Calculated properties

Within HSE03, the tetragonal AuPtCa$_2$ (110) surface [P4/mmm, no. 123] (7.4-Å-thick slab) (remark: doubtful) is found to have an electronic DOS in a window of about ±0.2 eV centered on the Fermi energy of 0.276 states/eV per atom.
the tetragonal RhCr (110) surface [P4/mmm, no. 123] (9.2-Å-thick slab) was studied in DFT (PBEsol) (remark: doubtful), where its electronic DOS in a window of about ±0.2 eV centered on the Fermi energy equals 1.357 states/eV per atom, its spin polarization P close to the Fermi level equals 7.66 % and its max. atomic spin moment m$_s$ equals 2.413 μB.
Within hybrid DFT (HSE06), the trigonal ordered Hf$_{0.5}$Ti$_{0.5}$As$_{0.5}$P$_{0.5}$ (11-20) surface [P-3m1, no. 164] (9.0-Å-thick slab) is found to have an electronic DOS in a window of about ±0.2 eV centered on the Fermi energy of 0.344 states/eV per atom.
monoclinic WTa$_2$Zr$_2$C$_5$ [C2/m, no. 12] was studied in DFT (PBEsol), where its electronic DOS in a window of about ±0.2 eV centered on the Fermi energy equals 0.336 states/eV per atom, its VRH shear modulus G equals 207.1 GPa, its Hill Young's modulus E$_H$ equals 506.9 GPa, its Hill-averaged Poisson ratio equals 0.224, its longitudinal wave velocity of the polycrystalline aggregate equals 7.117 km s⁻¹ and its v$_t$ (polycrystal) equals 4.245 km s⁻¹.
the monoclinic Hf$_6$CN$_5$ (100) surface [C2/m, no. 12] (13.5-Å-thick slab) was studied in DFT (PBEsol), where its electronic DOS in a window of about ±0.2 eV centered on the Fermi energy equals 0.266 states/eV per atom.
A (100)-cut slab of Ta$_4$N$_5$ (thickness ~14 Å, O replacing the outermost N atoms) was studied in HSEsol, where its electronic DOS in a window of about ±0.2 eV centered on the Fermi energy equals 0.227 states/eV per atom.
Within HSE06+D3(BJ), a 2D form of triclinic ReWTe$_4$ [P-1, no. 2] (2 layers thick) is found to have an electronic DOS in a window of about ±0.2 eV centered on the Fermi energy of 0.209 states/eV per atom.
A (001) film of Rh2B (about 8 Å thick) was studied in DFT (PBEsol), where its electronic DOS in a window of about ±0.2 eV centered on the Fermi energy equals 1.056 states/eV per atom.
the cubic MnV$_3$ (110) surface [Fm-3m, no. 225] (6.1-Å-thick slab) was studied in MVS, where its electronic DOS in a window of about ±0.2 eV centered on the Fermi energy equals 1.239 states/eV per atom.
Within hybrid DFT (HSE06), the (11-20) surface of Fe5Si [P-3m1] (5.9 Å film) is found to have an electronic DOS in a window of about ±0.2 eV centered on the Fermi energy of 0.321 states/eV per atom, a spin polarization P close to the Fermi level of -8.83 % and a max. atomic spin moment m$_s$ of 3.028 μB.
the tetragonal PtRhScY (110) surface [P4mm, no. 99] (9.4-Å-thick slab) was studied in DFT (LDA) (remark: doubtful), where its electronic DOS in a window of about ±0.2 eV centered on the Fermi energy equals 0.573 states/eV per atom.
Within vdW-DF2, a (100)-cut slab of SnInRh$_2$ (around 9 Å thick, {110} surface in the parent cubic setting) is found to have an electronic DOS in a window of about ±0.2 eV centered on the Fermi energy of 0.545 states/eV per atom.
the tetragonal AuScBa (100) surface [P4/nmm, no. 129] (7.2-Å-thick slab) was studied in HSE12s+SOC, where its electronic DOS in a window of about ±0.2 eV centered on the Fermi energy equals 0.966 states/eV per atom.
Within r2SCAN+D3(BJ), a 2D form of monoclinic VMo$_2$S$_3$Se$_3$ [Cm, no. 8] (layer count 1) is found to have an electronic DOS in a window of about ±0.2 eV centered on the Fermi energy of 0.416 states/eV per atom.
Within DFT (LDA), TiVGe [P4/nmm] is found to have an electronic DOS in a window of about ±0.2 eV centered on the Fermi energy of 0.592 states/eV per atom.
the cubic AlRhRuTi (110) surface [F-43m, no. 216] (4.3-Å-thick slab) was studied in WC, where its electronic DOS in a window of about ±0.2 eV centered on the Fermi energy equals 0.729 states/eV per atom.